Computed values

compound  symmetry  case  theory  result  expt.
MnBr₂  -  two-dimensional (2D) nanosheet  PBE  lowest zone-center optical phonon frequency (negative if imaginary) 77.78 cm⁻¹  -
InSbSeTe2  -  sheet, +6% biaxial strain in its plane  r2SCAN  lowest zone-center optical phonon frequency (negative if imaginary) -50.24 cm⁻¹  -
Sr2Au2SiGe  Pmm2  -  PET-OMat-S (machine-learned potential)  lowest zone-center optical phonon frequency (negative if imaginary) 59.32 cm⁻¹  -
Mg₂Zn₃O₅  Imm2  -  rigid-ion Morse (force field)  lowest zone-center optical phonon frequency (negative if imaginary) 79.44 cm⁻¹  -
Re3Co3Pt2  Amm2  -  PET-OMat-S (machine-learned potential)  lowest zone-center optical phonon frequency (negative if imaginary) 85.17 cm⁻¹  -
InGaSe₂  -  two-dimensional (2D) nanosheet, biaxial strain ε∥ = +2.25%  r2SCAN  lowest zone-center optical phonon frequency (negative if imaginary) 45.63 cm⁻¹  -
hexagonal close-packed Pd  -  (101̄0) plane strained biaxially by +1%  r2SCAN  lowest zone-center optical phonon frequency (negative if imaginary) 50.85 cm⁻¹  -
Ge₃Si  P6̄m2  uniaxial strain ε = +3% along [0001]  PBEsol  lowest zone-center optical phonon frequency (negative if imaginary) 52.51 cm⁻¹  -
BaSrRu2O6  Fm-3m  -  SevenNet-0 (machine-learned potential)  lowest zone-center optical phonon frequency (negative if imaginary) -134.3 cm⁻¹  -
GaN  -  uniaxial strain ε = -1% along [11̄00]  GFN1-xTB (tight binding)  lowest zone-center optical phonon frequency (negative if imaginary) 97.21 cm⁻¹  -
NiAg  P6̄m2  -  EAM (force field)  lowest zone-center optical phonon frequency (negative if imaginary) 94.96 cm⁻¹  -
CoAl₂O₄  Fd3̄m  (001) plane strained biaxially by +1.2%  PET-OMat-S (machine-learned potential)  lowest zone-center optical phonon frequency (negative if imaginary) 176.6 cm⁻¹  -
YAlN₂  P4/mmm  -  PBE  lowest zone-center optical phonon frequency (negative if imaginary) -311.9 cm⁻¹  -
Cd₂SeTe  Pmn2₁  -  SevenNet-0 (machine-learned potential)  lowest zone-center optical phonon frequency (negative if imaginary) 29.84 cm⁻¹  -
ScYAl₂N₄  Pm  -  PET-MAD-S 1.6 (machine-learned potential)  lowest zone-center optical phonon frequency (negative if imaginary) 137.0 cm⁻¹  -
WMoS₄  -  two-dimensional (2D) nanosheet, uniaxial strain εyy = +1%, y in-plane and ⊥ shortest lattice vector  PET-OMat-S (machine-learned potential)  lowest zone-center optical phonon frequency (negative if imaginary) 140.3 cm⁻¹  -
WS2  P63/mmc  -  PBE+D3(BJ)  lowest zone-center optical phonon frequency (negative if imaginary) 29.21 cm⁻¹; mean clamped-ion dielectric constant 11.63  WS2 (3R, R3m): electronic permittivity = 6.8 (along c, 77 K, derived from reflectance at 0.83 um, liquid-nitrogen temperature)
GaTe  -  two-dimensional (2D) nanosheet  PBEsol  lowest zone-center optical phonon frequency (negative if imaginary) 43.85 cm⁻¹  -
SiGe  Pmma  -1.2% biaxial strain in the (100) plane  PW91  lowest zone-center optical phonon frequency (negative if imaginary) 95.95 cm⁻¹  -
anatase TiO2  I41/amd  +2% uniaxial strain along [110], other dimensions held  PBE  lowest zone-center optical phonon frequency (negative if imaginary) 75.52 cm⁻¹  -
InGaPSb  R3m  (0001) plane strained biaxially by +0.75%  PBEsol  lowest zone-center optical phonon frequency (negative if imaginary) 46.61 cm⁻¹  -
IrNiSi₂  P4mm  -  LDA  lowest zone-center optical phonon frequency (negative if imaginary) 142.1 cm⁻¹  -
NbAs  I4₁md  in the NbP lattice  PET-OMAD-S+D3(BJ) (machine-learned potential)  lowest zone-center optical phonon frequency (negative if imaginary) 167.8 cm⁻¹  -
B11 TiAg  P4/nmm  -  EAM (force field)  lowest zone-center optical phonon frequency (negative if imaginary) 84.49 cm⁻¹  -
Ag₂S  Pn3̄m  -  PBE+D3  lowest zone-center optical phonon frequency (negative if imaginary) 32.44 cm⁻¹  -
TiS2  P-3m1  -  LDA  lowest zone-center optical phonon frequency (negative if imaginary) 191.3 cm⁻¹  -
SnGeSi₂O₈  Pm  -  MACE-MPA-0 (machine-learned potential)  lowest zone-center optical phonon frequency (negative if imaginary) 152.3 cm⁻¹  -
Ta₂O₅  I4/mmm  -  PBE  lowest zone-center optical phonon frequency (negative if imaginary) -175.9 cm⁻¹; mean clamped-ion dielectric constant 4.108  Ta2O5 (phase not stated): electronic permittivity = 4.8
Pt4AgPdSn2  R3m  -  PET-OMat-S (machine-learned potential)  lowest zone-center optical phonon frequency (negative if imaginary) 27.38 cm⁻¹  -
ScAlP₂  R3̄m  -  PET-OMAD-S (machine-learned potential)  lowest zone-center optical phonon frequency (negative if imaginary) 179.4 cm⁻¹  -
tetragonal BaTiO₃  -  +2% strain along [100], no Poisson relaxation  r2SCAN  lowest zone-center optical phonon frequency (negative if imaginary) -227.3 cm⁻¹  -
galena (PbS)  Fm3̄m  +1.5% strain along [001], no Poisson relaxation  PET-OMat-S (machine-learned potential)  lowest zone-center optical phonon frequency (negative if imaginary) -37.15 cm⁻¹  -